{"formula": "orthorhombic PtZn", "sg": "Pmmn, #59", "xc": "r²SCAN", "density of states N(E) averaged over approximately E_F ± 0.4 eV [states/eV per atom]": 0.297}
{"formula": "tetragonal PtPd₄InGe", "sg": "P4/mmm, #123", "xc": "HSE12", "density of states N(E) averaged over approximately E_F ± 0.4 eV [states/eV per atom]": 0.240}
{"formula": "Cs3F2Cl", "sg": "P-3m1", "case": "(10-10) surface, 11.4 Å film", "xc": "HSE", "surface energy per unit area [J/m^2]": 0.28}
{"formula": "monoclinic Ca₂LaAl₉", "sg": "C2/m, #12", "case": "V_Ca⁰, relative to the pure elements, supercell of 36 atoms", "xc": "GGA-PBEsol", "defect formation enthalpy ΔH_f [eV]": 2.27}
{"formula": "trigonal PdNiIn₂Bi(112̄0) surface", "sg": "P3m1, #156", "case": "film 6.7 angstroms in thickness", "xc": "HSE03", "computed band gap [eV]": 0.00}
{"formula": "monoclinic Mg₄CdZnO₆", "sg": "C2/m, #12", "xc": "HSE", "computed largest eigenvalue gap in the neighborhood of the Fermi level [eV]": 4.172, "computed gap between the highest occupied and lowest unoccupied levels [eV]": 4.172}
{"formula": "orthorhombic Eu₂Zn₄Si₃Ge", "sg": "Amm2, #38", "xc": "r²SCAN", "remark": "doubtful: it includes the strain energy of another functional's geometry", "mixing energy relative to EuZn₂Si₂ and EuZn₂Ge₂ in the I4/mmm structure [meV per atom]": 1.078}
{"formula": "orthorhombic Hf₃SiO₈", "sg": "Immm, #71", "xc": "TASK", "orientationally averaged effective hole mass (harmonic average) [mₑ]": 1.685}
{"formula": "cubic Ca₆InO₈", "sg": "Fm3̄m, #225", "case": "Caᵢ⁰, calculated in a cell of 30 atoms", "xc": "r²SCAN", "maximum atomic displacement in the host lattice [angstrom]": 0.227}
{"formula": "orthorhombic NiSn₂(010) surface", "sg": "Pnma, #62", "case": "film 8.0 angstroms in thickness", "xc": "LDA", "remark": "doubtful: it includes the strain energy of another functional's geometry", "surface energy per unit area [J/m^2]": 1.06}
{"formula": "monoclinic Mg₂NiBr₆", "sg": "C2/m, #12", "case": "sheet, 2-layer-thick film", "xc": "HSE06+D3", "electron affinity (EA) [eV]": 4.18}
{"formula": "hexagonal TaNbCN", "sg": "P6₃mc, #186", "case": "V_N⁰, relative to the pure elements, supercell of 32 atoms", "xc": "HSE", "remark": "doubtful: it includes the strain energy of another functional's geometry", "defect formation enthalpy ΔH_f [eV]": 2.37}